Calculated properties

Crystal, Space group, System, Functional, Shear modulus of elasticity [GPa], Modulus of elasticity in tension [GPa]
hexagonal Ni6Ge2As, #189, -, DFT (r2SCAN), 40, 111
hexagonal GdYbTh2Si8, #191, -, DFT (r2SCAN), 39, 103
orthorhombic GdCr2B6, #71, -, DFT (PBE), 182, 432
tetragonal Rh2Pd3In6, #123, -, DFT (PBE), 29, 80
monoclinic NaAlB2O5, #4, -, DFT (r2SCAN), 22, 55
orthorhombic MgTi2B2O, #65, -, DFT (PBE), 132, 315
orthorhombic EuW2B6, #71, -, DFT (PBE), 163, 398
monoclinic CoMnO4H, #10, -, DFT (PBE), 135, 335
trigonal NiCdSb2, #164, ISPIN = 1, DFT (r2SCAN), 28, 75
tetragonal RbFeCuAs2, #119, -, DFT (r2SCAN), 22, 54
tetragonal Mg6Ti8Nb4N17, #88, -, DFT (r2SCAN), 158, 386
KNa5Bi2, R-3m, -, r2SCAN+rVV10, 13, 32
orthorhombic PbBeO2, #29, -, r2SCAN+rVV10, 22.8, 59.2
Al3VO6, R-3, -, r2SCAN+U, 137, 346
tetragonal YIrPtSi2, #129, -, DFT (r2SCAN), 82, 213
monoclinic europium(II) iodide, -, -, r2SCAN+rVV10, 11, 27
O3-type sodium cobalt oxide, -, -, r2SCAN+rVV10, 108, 265
CaLu2Ag2S5, R3m, -, DFT (r2SCAN), 21, 56
tetragonal Ti2Os4GeAs, #123, -, DFT (r2SCAN), 104, 274
orthorhombic Li2FeN2, #72, -, r2SCAN+rVV10, 53, 132
Be3SbN3, P-3, -, r2SCAN+rVV10, 45, 104
tetragonal NiBe8, #139, -, DFT (r2SCAN), 87, 215
rock-salt LuS, Fm-3m, -, DFT (r2SCAN), 50, 131
tetragonal MnFeB, #127, ISPIN = 1, DFT (r2SCAN), 140, 371
Ti3V3Ge2B, P-62m, no spin, DFT (r2SCAN), 55, 148
orthorhombic RhZnSi, #62, ISPIN = 1, DFT (r2SCAN), 57, 153
CeBr3, P63/m, -, r2SCAN+U, 15, 39
orthorhombic Hf3Fe4Si4, #71, ISPIN = 1, DFT (PBE), 104, 263
ZrVW, P-4m2, -, DFT (PBE), 51, 140
skutterudite CeFe4As12, -, -, DFT (r2SCAN), 103.3, 244
hexagonal TiHgB, #194, -, DFT (r2SCAN), 65, 167
HfPd, Pm-3m, -, DFT (r2SCAN), 29, 81